First-principles data

| Crystal | Symmetry | Case | Theory | Remark | Result |
|---|---|---|---|---|---|
| ZnBeS<sub>2</sub> | No. 8 | - | CHGNet 0.3.0+D3(BJ) (machine-learned potential) | - | volume per atom 17 Å3/atom |
| CoIr<sub>2</sub>(100) surface | No. 12 | 9.3 Å slab | MACE-MPA-0 (machine-learned potential) | - | surface energy γ 2.9 J m⁻² |
| Mo<sub>2</sub>Nb<sub>2</sub>O<sub>11</sub> | No. 166 | - | HSE12 | doubtful | harmonic average of the effective mass of holes over crystal directions 2.035 m₀ |
| Al<sub>6</sub>AuCuLa<sub>6</sub>Si<sub>4</sub> | No. 189 | - | r2SCAN meta-GGA | - | formation energy from the elements -0.6 eV per atom |
| Al2AsSb | P3m1 | (11-20) surface, 4.2 Å film | r2SCAN meta-GGA | - | surface energy γ 0.5 J m⁻² |
| Cu<sub>4</sub>La<sub>4</sub>O<sub>4</sub>SSe<sub>3</sub> | No. 99 | lutetium replacing lanthanum (site 3 of 3), sublattice concentration 1/8 | DFT (PBEsol) | - | calculated widest band gap in the vicinity of the Fermi level 1.508 eV; calculated highest occupied to lowest unoccupied eigenvalue gap 1.508 eV |
| Nb<sub>2</sub>TaN<sub>3</sub> | No. 164 | neutral nitrogen vacancy defect (site 2 of 4), 48-atom supercell | r²SCAN+SOC | - | average DOS within approximately ±0.4 eV of the Fermi level 0.219 states/eV per atom |
| CuPt<sub>6</sub>Co<sub>4</sub>Fe | No. 25 | - | PBEsol+DMFT | - | highest long-lived on-site d-electron moment in the paramagnetic (PM) phase 2.673 μ_B; largest instantaneous d-shell magnetic moment 2.874 μ_B |